{"compound": "VNi5", "space_group": "C2/m", "method": "MEAM (force field)", "average volume per atom [Å^3/atom]": 11.7}